non-crystalline In-Ga oxide of metal composition In:Ga = 1:2, Ga atom (bonded to 4 O at 1.77 to 1.87 Å), defect-free, melt-quenched sample 7
functional: DFT-r2SCAN
remark: such values missed their lab check; a learned potential made the glass; the sign means little, as η is near 1
NQCC C_Q for Ga-71: -19.4 MHz
quadrupole asymmetry parameter η: 0.97

non-crystalline Ga-Zn oxide of metal composition Ga:Zn = 5:1, Ga atom (bonded to 4 O; 3.76 Å from the defect) at interstitial H (charge -1; as a hydroxyl; nearest metals Ga at 2.4 Å, Ga at 2.5 Å, Ga at 2.6 Å, Ga at 2.6 Å and Ga at 2.9 Å)
functional: DFT-r2SCAN
remark: such values missed their lab check; a learned potential made the glass; metals trap two of the electrons; includes a lasting rearrangement of the glass
NQCC C_Q for Ga-71: 16.0 MHz
quadrupole asymmetry parameter η: 0.79